Calculated properties

compound; symmetry; theory; crystal density [g/cc]; average nearest-neighbor distance ⟨d_NN⟩ [Å]; lattice constant a [Å]; lattice parameter c [Å]; average distance from the Ti site to its 9 nearest neighbors [Å]
Ti4CoNi3Ge4; I-42m; r²SCAN; 7.145; 2.480; 5.173; 12.45; 2.670